First-principles data

According to GGA-PBEsol, HgAgAsO₃ [Cc, #9] (remark: doubtful) has an orientationally averaged effective hole mass (harmonic average) of 1.702 m₀.

According to GGA-PBEsol, BaCaHf2O6 [P4/mmm] (remark: doubtful) has an orientationally averaged effective hole mass (harmonic average) of 1.226 m₀.